First-principles data

Formula  Symmetry  System  Theory  Remark  Result
FePd2  I41/amd  -  r²SCAN  -  average volume per atom 14 Å3/atom
CdGaAsS  R3m  -  HSE06  -  computed min. direct gap 1.39 eV
PdS2  C2/c  -  r²SCAN  -  LTC in the direction of easiest heat flow at room temperature from the phonon Boltzmann equation at the r2SCAN level 27.56 W m⁻¹ K⁻¹; relative increase in r²SCAN κ_lat at room temperature on removing phonon-isotope scattering 6.9 %
CaCu2O4  I41/a  -  AMSET without the carriers' screening of phonons (r2SCAN's bands fitted to HSE06's, with spin-orbit coupling)  -  μ_e (AMSET, 600 K) 7 cm²/Vs; n-type PF_max at 600 K calculated with AMSET 8.6 μW/(cm K²); Seebeck coefficient calculated with AMSET at 600 K and an electron concentration of 10¹⁹ cm⁻³ -460 μV/K; peak n-type ZT at 600 K with an assumed lattice thermal conductivity 0.41; AMSET electron mobility along the second-best axis at 600 K 8 cm²/Vs; inverse electron lifetime due to polar phonons in the impurity-free crystal at 600 K 106.9 per ps
In4AsP3  Amm2  -  r²SCAN  -  ion-clamped dielectric constant (r²SCAN) 10.26
Bi2GeO5  Cmc21  -  r²SCAN  -  D_calc 8.07 g/cm^3; energy above the lowest-energy combination of other phases 7 meV per atom; cohesive energy 4.33 eV atom⁻¹
CuTaO3  R-3c  -  r2SCAN, harmonic  -  lowest zone-centre optical mode frequency calculated with r2SCAN (negative if imaginary) 37 cm-1; r2SCAN maximum zone-center phonon frequency without the nonanalytic correction 847 cm-1; lowest r2SCAN vibrational frequency among modes that double the unit cell (negative for an imaginary mode) -16 cm-1; most negative vibrational frequency with the r2SCAN meta-GGA (0 if all frequencies are real) -16 cm-1; maximum phonon wavenumber at the r2SCAN level 847 cm-1
ZrIrSi  Pnma  -  the bands' velocities (r2SCAN, with PBEsol's spin-orbit correction)  -  r2SCAN plasma frequency 2.71 eV
wurtz-kesterite Ag2ZnSiS4  -  -  AMSET without the carriers' screening of phonons (r2SCAN's bands fitted to HSE06's, with spin-orbit coupling)  -  AMSET hole drift mobility at T = 600 K 3 cm²/Vs; maximum p-type power factor at 600 K from AMSET 4.0 μW/(cm K²); Seebeck coefficient calculated with AMSET at 600 K and a hole concentration of 10¹⁹ cm⁻³ 465 μV/K; peak p-type ZT at 600 K with an assumed lattice thermal conductivity 0.19; hole mobility μ_h at 600 K along the second-highest-mobility axis (AMSET) 3 cm²/Vs; polar optical phonon scattering rate of holes in the pure crystal at 600 K 257.5 per ps
Mg2HgS3  Cmc21  temperature: 300  derived from AMSET without the carriers' screening of phonons (r2SCAN's bands fitted to HSE06's, with spin-orbit coupling), and from the phonons' Boltzmann equation (r2SCAN+rVV10)  -  peak n-type ZT at 600 K with the lattice thermal conductivity scaled from 300 K 0.125
LiAgGa  P63/mmc  -  r²SCAN  -  formation energy per atom -0.2 eV atom⁻¹
Gd2Mo4O15  P-1  -  r²SCAN  the magnetic order is undecided  maximum local magnetic moment 6.88 μ_B; magnetization 0.00 T; lowest energy among non-FM spin configurations, referenced to FM 0.0 meV per magnetic atom
LaZrSbO6  P312  -  r²SCAN  -  maximum thickness-mode coupling k_t² for longitudinal bulk acoustic waves 0.1 %; d_33,max 2.2 pC/N; maximum longitudinal piezoelectric constant e_33 0.20 C m⁻²; largest transverse piezoelectric stress coefficient e31,f of a film clamped in plane 0.40 C m⁻²; largest g_33 over all crystal orientations 13.6 mV m/N; maximum energy harvesting figure of merit e31,f²/ε 1.0 GPa
In5Te3  Cmcm  -  r2SCAN+rVV10  -  ratio of the second-largest to the largest principal plasma energy 0.59; total solar absorptance of a smooth, flat surface 42 %; T_vis (daylight, 10 nm thick film) 13 %; plasmonic quality factor −ε_1/ε_2 at 633 nm 0.00; reflectivity at 633 nm 59 %; difference in %R between polarizations (λ = 633 nm) 9 points
Ca2Si3O8  C2/m  -  HSE06  -  computed min. direct gap 6.70 eV
Fe6AlB2  Immm  -  r2SCAN, from the optical spectrum  -  Drude plasma frequency 2.90 eV
Y3AlN2  P63/mmc  -  r²SCAN  -  ratio of the second-largest to the largest principal plasma energy 1; total solar absorptance of a smooth, flat surface 52 %; T_vis (daylight, 200 nm thick film) 0.00 %; plasmonic quality factor −ε_1/ε_2 at 555 nm 0.00; reflectivity at 555 nm 37 %; difference in %R between polarizations (λ = 555 nm) 9 points
Er2Ni2In  P4/mbm  -  r²SCAN  -  formation energy per atom -0.6 eV atom⁻¹
ordered Mg0.75Cd0.25Te  P-43m  -  r2SCAN+rVV10 with independent particles and HSE06's gap  -  Abbe number 9.4
ordered CuIn0.5Al0.5Se0.5S1.5  P1  -  perturbation theory (r2SCAN)  -  ion-clamped dielectric constant passed to AMSET 7.3
AgInTeSe  I212121  -  r2SCAN+rVV10  -  κ_ph,a (300 K, r2SCAN BTE) 0.71 W m⁻¹ K⁻¹; b-axis lattice thermal conductivity at room temperature from the Boltzmann transport equation with r2SCAN 0.79 W m⁻¹ K⁻¹; phonon thermal conductivity along the c axis at room temperature from r2SCAN Boltzmann transport calculations 0.63 W m⁻¹ K⁻¹; phonon mean free path at which the normalized cumulative κ_L reaches 0.5 (BTE with r2SCAN, T = 300 K) 12.8 nm; mean κ_lat at room temperature with no phonon–isotope scattering (r2SCAN phonon BTE) 0.71 W m⁻¹ K⁻¹; 4ph scattering rate Γ_4ph normalised by the total rate for heat-carrying modes at room temperature (BTE with r2SCAN force constants) 36.5 %
InSnS3  R-3  -  r2SCAN+rVV10  -  rigidity modulus 18 GPa; elastic modulus 48 GPa
NaP  P212121  -  derived from AMSET without the carriers' screening of phonons (r2SCAN's bands fitted to HSE06's, with spin-orbit coupling), and from the phonons' Boltzmann equation (r2SCAN)  -  peak p-type ZT at 600 K with the lattice thermal conductivity scaled from 300 K 0.261
ZrNI  R-3m  -  optB86b-vdW  -  average volume per atom 21 Å3/atom
CuAl3As2Se2  P-4m2  -  HSE06  -  computed E_gap 2.0 eV
ilmenite NiTiO3  -  -  r²SCAN  -  incompressibility 202 GPa
(20-1) Sc5SbTe5 surface  C2/m  -  r²SCAN  -  surface energy per unit area 0.5 J/m2
Ca4Ti3SnSi4O20  P-1  -  r²SCAN  -  κ_ph,a (300 K, r2SCAN BTE) 2.36 W m⁻¹ K⁻¹; b-axis lattice thermal conductivity at room temperature from the Boltzmann transport equation with r2SCAN 2.60 W m⁻¹ K⁻¹; phonon thermal conductivity along the c axis at room temperature from r2SCAN Boltzmann transport calculations 2.24 W m⁻¹ K⁻¹; phonon mean free path at which the normalized cumulative κ_L reaches 0.5 (BTE with r2SCAN, T = 300 K) 4.0 nm; mean κ_lat at room temperature with no phonon–isotope scattering (r2SCAN phonon BTE) 2.36 W m⁻¹ K⁻¹; 4ph scattering rate Γ_4ph normalised by the total rate for heat-carrying modes at room temperature (BTE with r2SCAN force constants) 15.0 %
HfSe2S  P-1  -  r²SCAN  -  formation energy per atom -1.3 eV atom⁻¹
Sc2CoZn  Fm-3m  double counting: fixed, bands: r2scan, kelvin: 600  r2SCAN+DMFT at 600 K with a fixed double counting  -  relative change in ρ at one-tenth of the assumed scattering rate 82 %
chalcopyrite BeSiAs2  -  -  DD-r2SCANH with spin-orbit coupling  -  difference between the lowest direct and fundamental band gaps (E_dir − E_g) in DD-r2SCANH 0.02 eV
Cu3ZnW4O16  P1  -  r2SCAN+U  -  average volume per atom 11 Å3/atom